| Formula | Symmetry | System | Functional | Remark | Result |
|---|---|---|---|---|---|
| beta-Ga2O3 | C2/m | Mo on Ga's site, on the Ga site with 6 O neighbours at a mean 2.00 Å, net spin 2 μB at charge +1 and 3 μB at charge 0 | DD-r2SCAN | such values missed their lab check | free-to-bound emission linewidth at 0 K (electron capture in charge state +1) 0.61 eV |
| amorphous SiO₂ with one added Au atom | - | q = +3, EF = Eg/2 above the VBM, average of the lowest-energy sites of all cells | HSE06 on r2SCAN geometries | not checked against measurements; a learned potential made the glass; charge or spin leaves the guest in some cells; an electronic state is unsure; this method may prefer other sites | dissolution energy with respect to a free Au atom 7.99 eV |
| Au/Co(0001) (single adatom, 1.5% biaxial compression) | - | - | r2SCAN+rVV10 | this method missed its lab check on metal adatoms | adsorption energy referenced to the isolated gas-phase atom (negative if bound) -3.574 eV |
| silanol-terminated SiO₂ (α-cristobalite, (101) face) with 4.9 single ≡Si–OH sites per nm² | - | O atom (in C2H7O3Si; bonded to 2 O) of the adsorbed product of the step O-SiHMe2* + O3 → O-SiMe2(OOOH)* (earlier: SiH2Me2 binds at O-H and loses H as H2), surface coverage 0.61 nm⁻² | r2SCAN on r2SCAN+rVV10 geometries | the product may have lower forms | net Bader charge of the oxygen atom in the ground state -0.04 e |
| a single Cu adatom on bare GaAs(110) | - | - | transition-state theory on r2SCAN+rVV10 | this method missed its lab check on barriers; the search for paths was incomplete; the adatom is metastable, as it's lower once it enters or rearranges the surface; the prefactor is assumed, and may be tenfold off | adatom hop rate per path along the second-easiest diffusion direction at 25 °C 88000 s⁻¹; adatom hop rate per path along the second-easiest diffusion direction at 100 °C 2.7e+06 s⁻¹; adatom hop rate per path along the second-easiest diffusion direction at 250 °C 1.4e+08 s⁻¹; adatom hop rate per path along the second-easiest diffusion direction at 400 °C 1.2e+09 s⁻¹ |
| zinc-blende SiGe | - | pair made of B replacing Ge and F in an interstitial position, an ordered alloy, charge -1, spin 1/2, about Cs symmetry, nucleus: Si with 4 Ge at 2.35 to 2.40 Å, 2.35 Å from the atom with the most spin | DD-PBE0 on HSE06 geometries | this charge is never the stable one; probably depends on the cell's size | N↑ − N↓ in the atom's Voronoi cell 0.037 electrons |
| LiNbO3-type LiTaO₃ | - | Mn replacing Ta | r2SCAN with HSE06 band edges | less sure for a partly filled d or f shell; the host's gap is unsure; this method missed its lab check | double acceptor level (-/2-) above Ev 3.39 eV; double acceptor level (-/2-) below Ec 2.05 eV; triple acceptor level (2-/3-) above Ev 3.80 eV; triple acceptor level (2-/3-) below Ec 1.64 eV |
| Ce-alloyed polar Pca2₁ HfO₂ with Ce on 6.25% of cation sites | - | in-plane cell vectors of the polar phase's (001) plane scaled by +1% biaxial strain, own orientation of lowest energy, one special quasi-random Hf₃₀Ce₂O₆₄ cell | r2SCAN+rVV10 | not checked against measurements | total energy difference with respect to the Pca2_1 ferroelectric film -4.9 meV per formula unit |
| freestanding 2H-MoS₂ (monolayer, 4% biaxial tensile strain) with one adsorbed Ni atom | - | - | r2SCAN+rVV10 | such values missed their lab check | donor level (+/0) above Ev -0.22 eV; donor ionization energy (+/0) 1.10 eV; CTL (+1/0) w.r.t. vacuum -6.12 eV |
| low-density non-crystalline InGaZnO₄ (mass density 5.53 g/cm³) | - | Zn atom (bonded to 4 O; 3.60 Å from the defect) at interstitial H (charge -1; as H on metal; nearest metals Ga at 1.5 Å, Ga at 2.7 Å, Ga at 2.8 Å, Ga at 3.2 Å and Zn at 3.3 Å) | HSE06 on r2SCAN geometries | such values missed their lab check; a learned potential made the glass; usually not the lowest form at this charge; includes a lasting rearrangement of the glass | ⁶⁷Zn NMR quadrupolar coupling parameter C_Q -11.9 MHz |
| gaseous SiHFBr | - | name: bromofluorosilyl radical | binary-encounter-Bethe (BEB) theory on G0W0 levels//ωB97X-D3(BJ) | not checked against measurements | electron-impact total ionization cross section (TICS) at 70 eV 8.48 Å²; electron-impact total ionization cross section (TICS) at 100 eV 8.17 Å²; electron-impact total ionization cross section (TICS) at 200 eV 6.42 Å²; electron-impact total ionization cross section (TICS) at 500 eV 3.75 Å²; electron-impact total ionization cross section (TICS) at 1000 eV 2.27 Å² |
| 4H-SiC | P63mc | interstitial Pt, 4H polytype, charge -1, spin 1/2, about C1 symmetry, nucleus: C with 4 Si at 1.81 to 1.89 Å, 1.81 Å from the atom with the most spin | HSE06 | - | A_iso(¹³C) 31.1 MHz; axial component b of the carbon-13 hyperfine tensor (A∥ = a + 2b) 4.23 MHz; N↑ − N↓ in the atom's Voronoi cell 0.045 electrons; integrated s spin density inside the atomic PAW sphere 0.005 electrons; p-projected spin magnetization within the atom's PAW sphere 0.018 electrons |